Simulation summary

Crystal  Symmetry  Case  Functional  Result
orthorhombic IrRh2Al3  Cmmm  -  HSE06  density of states within about 0.2 eV of the Fermi level 0.171 states/eV per atom
RuCoAl  Cmcm  +1.6% biaxial strain in the (001) plane, other dimensions held  PBEsol  density of states within about 0.2 eV of the Fermi level 0.905 states/eV per atom; spin polarisation near the Fermi level -19.15 %; largest spin moment on one atom 1.623 μB; energy relative to the unstrained cell 9.206 meV/atom; mean in-plane stress, positive in tension 7.073 GPa
triclinic Zr2TaNb5O12  P1  -  r2SCAN  formation energy -2.9 eV/atom
tetragonal LaFeIrSi2  I-4m2  -  SCAN  density of states within about 0.2 eV of the Fermi level 0.480 states/eV per atom